orthorhombic In2IrLa(001) surface (Cmcm), 8.1 Å slab / SevenNet-l3i5 (machine-learned potential) / surface energy 0.72 J/m²
tetragonal AlFe2(100) surface (I4/mmm), 4.3 Å slab / PET-OMat-S (machine-learned potential) / surface energy 2.31 J/m²